Computed values

Task: estimate the DFT-r2SCAN result for Ni5Pd4 [I4/m].
Answer: total magnetic moment per atom 0.61 Bohr magnetons per atom

Task: estimate the MGGAC result for Fe2YGe2 [I4/mmm] (at the lattice parameters of YPt2Ge2).
Answer: total magnetic moment per atom 1.10 Bohr magnetons per atom

Q: What does LDA+U give for TaFePb2O6 [P4/mmm] (-1.2% biaxial strain parallel to (110)) (remark: not the ground state)?
A: The total magnetic moment per atom is 0.50 Bohr magnetons per atom.

Task: estimate the BEEF-vdW result for IrSr2O4 [I4/mmm].
Answer: total magnetic moment per atom 0.08 Bohr magnetons per atom
Experimentally, IrSr2O4 (I41/acd) has a saturation moment per atom of 0.02 μB (weak ferromagnetic net moment from canted spins).

Q: What does MN15-L give for MoLi2NaO4 [I-42m]?
A: The total magnetic moment per atom is 0.12 Bohr magnetons per atom.

Q: What does MGGAC give for Pr2O2S [P-3m1] (+1.5% biaxial strain in the (11-20) plane, other dimensions held)?
A: The total magnetic moment per atom is 0.80 Bohr magnetons per atom.

Q: What does DFT-r2SCAN give for CoNi [P4/nmm]?
A: The total magnetic moment per atom is 1.27 Bohr magnetons per atom.
In experiments on Co0.5Ni0.5 (alloy, Fm-3m), the saturation moment per atom is 1.14 μB.

Task: estimate the r2SCAN+SOC result for TaMoCo5Ni [P4/mmm].
Answer: total magnetic moment per atom 0.23 Bohr magnetons per atom

Q: What does DFT-r2SCAN give for Mn2Ba3S6 [I4/mmm] (FM state)?
A: The total magnetic moment per atom is 0.74 Bohr magnetons per atom.

Task: estimate the DFT-r2SCAN result for Y2CoNi3Si4 [P-4m2] (+1% biaxial strain in the (100) plane).
Answer: total magnetic moment per atom 0.08 Bohr magnetons per atom

Q: What does BLYP+SOC give for TiMnSb2 [P-3m1] (up-up-down magnetic order)?
A: The total magnetic moment per atom is 0.28 Bohr magnetons per atom.

Task: estimate the DFT-PBEsol result for FeRuSr2O6 [C2/m] (uniaxial [100] strain of +1%).
Answer: total magnetic moment per atom 0.58 Bohr magnetons per atom

Task: estimate the DFT-PBEsol result for UAs2 [P4/nmm].
Answer: total magnetic moment per atom 0.44 Bohr magnetons per atom

Q: What does DFT-HSE06 give for Ni5Au2Rh4 [P-1] (at the lattice parameters of Co2Rh4Ni5) (remark: doubtful)?
A: The total magnetic moment per atom is 0.81 Bohr magnetons per atom.

Task: estimate the DFT-HSE06 result for Cu2CeLaGe2 [P-6m2] (at the lattice parameters of LaCeCu2Si2).
Answer: total magnetic moment per atom 0.17 Bohr magnetons per atom

Task: estimate the AM05 result for CrTl2F6 [P-3m1].
Answer: total magnetic moment per atom 0.22 Bohr magnetons per atom

Q: What does DFT (LDA) give for Fe2Y4Mg3 [P2/m]?
A: The total magnetic moment per atom is 0.25 Bohr magnetons per atom.

Q: What does HSE12s give for BaYFe2O5 [P4/mmm] (remark: not the ground state)?
A: The total magnetic moment per atom is 1.00 Bohr magnetons per atom.

Task: estimate the DFT-HSE06 result for L12 GaFe3 (uniaxial [110] strain of +2%).
Answer: total magnetic moment per atom 2.02 Bohr magnetons per atom

Task: estimate the DFT-PBEsol result for FeN [I4/mmm].
Answer: total magnetic moment per atom 0.00 Bohr magnetons per atom

Q: What does rev-vdW-DF2 give for FeCo5Ga2 [I4/mmm] (+2% uniaxial strain along [100])?
A: The total magnetic moment per atom is 1.11 Bohr magnetons per atom.

Task: estimate the DFT-r2SCAN result for CoNi3 [P63/mmc] (+1.2% biaxial strain parallel to (0001)).
Answer: total magnetic moment per atom 1.06 Bohr magnetons per atom
As measured, unstrained Co0.25Ni0.75 (alloy, Fm-3m) has a saturation moment per atom of 0.89 μB.

Q: What does DFT-PBEsol give for BiFeO4 [I41/a]?
A: The total magnetic moment per atom is 0.50 Bohr magnetons per atom.

Task: estimate the DFT-PBEsol result for WIr3Co2 [C2/m] (-2.25% uniaxial strain along [001]) (remark: doubtful).
Answer: total magnetic moment per atom 0.36 Bohr magnetons per atom

Q: What does DFT-r2SCAN give for Ni2SiO4 spinel (+1% biaxial strain parallel to (001))?
A: The total magnetic moment per atom is 0.57 Bohr magnetons per atom.

Task: estimate the DFT-r2SCAN result for Pt4Co2FeMn [Pmm2].
Answer: total magnetic moment per atom 1.51 Bohr magnetons per atom

Q: What does DFT-PBEsol give for VNaS2 [R3m] (uniaxial [11-20] strain of +1%) (remark: not the ground state)?
A: The total magnetic moment per atom is 0.50 Bohr magnetons per atom.

Task: estimate the DFT-PBEsol result for Ni7Co [Fm-3m].
Answer: total magnetic moment per atom 0.77 Bohr magnetons per atom

Q: What does PBEsol+U give for VTiO4 [Pmc21] (+1.5% biaxial strain parallel to (001), zero out-of-plane strain)?
A: The total magnetic moment per atom is 0.17 Bohr magnetons per atom.

Task: estimate the r2SCAN+D4 result for C12H12Br2Cl2CuN2 [P-1].
Answer: total magnetic moment per atom 0.03 Bohr magnetons per atom

Q: What does DFT-PBEsol give for anti-ThCr2Si2-type BiGd2O2 (shear strain of +4.5% between the [001] and [100] directions)?
A: The total magnetic moment per atom is 2.79 Bohr magnetons per atom.

Task: estimate the PBEsol0 result for GaFeI6 [Cm].
Answer: total magnetic moment per atom 0.62 Bohr magnetons per atom